Calculated properties

Q: What does vdW-DF-C09 give for strontium peroxide [Pa-3]?
A: The electron effective mass is 1.64 m_e.

Q: What does vdW-DF-cx give for zirconium molybdate [C2/m] (+1.6% [001] uniaxial strain, lateral dimensions fixed)?
A: The electron effective mass is 0.96 m_e.

Task: estimate the DFT (r2SCAN) result for ordered W0.75Mo0.25O3 [Pmmm] (biaxially strained by -0.8% in the (010) plane) (remark: doubtful).
Answer: electron effective mass 0.26 m_e

Q: What does TASK give for KSbBr4 [C2/m] (remark: doubtful)?
A: The electron effective mass is 0.73 m_e.

Q: What does DFT (LDA) give for BePb3Te3S [R3m]?
A: The electron effective mass is 1.12 m_e.

Task: estimate the DFT (r2SCAN) result for Cs5AgAs2 [R-3m].
Answer: electron effective mass 0.23 m_e

Task: estimate the rVV10 result for C4H8N2S4 [C2/m] (remark: doubtful).
Answer: electron effective mass 1.40 m_e

Q: What does DFT (LDA) give for ordered K0.5Li0.5NbO3 [Amm2]?
A: The electron effective mass is 0.56 m_e.

Q: What does HSE06+D3 give for C6H4ClNO2 [P-1] (P = 1.5 GPa)?
A: The electron effective mass is 1.25 m_e.

Task: estimate the DFT (r2SCAN) result for Cs3KRb2O6 [Imm2].
Answer: electron effective mass 0.62 m_e

Q: What does r²SCAN+D3(BJ)-ATM give for C6H2B2Cl2O4 [P-1] (remark: doubtful)?
A: The electron effective mass is 2.54 m_e.

Task: estimate the TASK result for CaBeNH [P3m1].
Answer: electron effective mass 0.64 m_e

Q: What does GLLB-SC give for ordered K0.5Li0.5NbS3 [R3] (biaxially strained by +2% in the (10-10) plane) (remark: doubtful)?
A: The electron effective mass is 1.33 m_e.

Task: estimate the SG4 result for Ba2Mg2PBiO [Cm].
Answer: electron effective mass 0.28 m_e

Task: estimate the r²SCAN+rVV10 result for C10H10Br2N2Pd [C2/m] (remark: doubtful).
Answer: electron effective mass 1.47 m_e

Task: estimate the HSE06+D3(BJ) result for carbon tetrabromide phase II (P = 2 GPa).
Answer: electron effective mass 1.77 m_e

Task: estimate the rev-vdW-DF2 result for Hf2SnS2Se4 [P3m1] (P = 1 GPa) (remark: doubtful: the gap is so narrow that the bands may be inverted).
Answer: electron effective mass 0.42 m_e

Q: What does DFT (PBEsol) give for ScCuHf2N4 [Cmcm] (remark: doubtful: the gap is so narrow that the bands may be inverted)?
A: The electron effective mass is 0.46 m_e.

Task: estimate the hybrid DFT (HSE06) result for NaAlTe2 [P-3m1].
Answer: electron effective mass 0.32 m_e

Q: What does r²SCAN+D3(BJ) give for C4H5NO4Se [P-1] (at the lattice parameters of C4H5NO4S) (remark: doubtful)?
A: The electron effective mass is 1.87 m_e.

Task: estimate the DFT (r2SCAN) result for ordered Ga0.5Al1.5BN3 [P3m1] (P = 10 GPa) (remark: doubtful).
Answer: electron effective mass 0.68 m_e

Q: What does DFT (PBEsol) give for Al4BNP4 [R3m] (remark: doubtful)?
A: The electron effective mass is 0.23 m_e.

Q: What does DFT (r2SCAN) give for ordered Sc0.25Al0.75N [R3m] ((11-20)-plane biaxial strain: -2.25%, cell clamped out of plane)?
A: The electron effective mass is 1.11 m_e.

Q: What does DFT (PBEsol) give for ordered Ga0.875Al0.125N [Cm] (P = 4 GPa)?
A: The electron effective mass is 0.20 m_e.

Task: estimate the DFT (r2SCAN) result for NaCaIrH6 [P4/nmm].
Answer: electron effective mass 0.54 m_e

Task: estimate the DFT (r2SCAN) result for Sr2PbH8 [C2/m].
Answer: electron effective mass 0.67 m_e

Q: What does rev-vdW-DF2 give for ordered Hf0.5Zr0.5S1.75Se0.25 [P3m1] (+2% [0001] uniaxial strain, lateral dimensions fixed)?
A: The electron effective mass is 0.61 m_e.

Q: What does HLE17 give for Cs6TaNbSe8 [P-43m] (on the lattice of Cs6TaNbPo8)?
A: The electron effective mass is 1.85 m_e.

Task: estimate the DFT (PBEsol) result for ordered Ga0.375Al0.625P0.875As0.125 [R3m] (biaxially strained by +0.75% in the (0001) plane).
Answer: electron effective mass 0.36 m_e

Task: estimate the HSE12s result for C6H2Br2N2O [P212121] (at 4 GPa).
Answer: electron effective mass 2.73 m_e

Q: What does DFT (LDA) give for BiPTe3 [R3m] (remark: doubtful: the gap is so narrow that the bands may be inverted)?
A: The electron effective mass is 0.12 m_e.

Q: What does r²SCAN+rVV10 give for CuScBrI3 [P1] (remark: doubtful)?
A: The electron effective mass is 3.07 m_e.